Simulation summary

A freestanding sheet of SnHfS4 was studied in PBEsol (remark: doubtful: the gap is so narrow that the bands may be inverted), where its hole mass (harmonic mean over directions) equals 0.294 m_e.
Within revPBE+D3(BJ), a freestanding sheet of Bi5SbSeTe8 (biaxially strained in plane by -1%) is found to have a hole mass (harmonic mean over directions) of 0.663 m_e.
SrSnO2 (P4mm, tetragonal) was studied in rev-vdW-DF2 (remark: doubtful), where its hole mass (harmonic mean over directions) equals 0.680 m_e.
Si3Ge3N8 (Pm, monoclinic) was studied in PBE, where its hole mass (harmonic mean over directions) equals 1.348 m_e.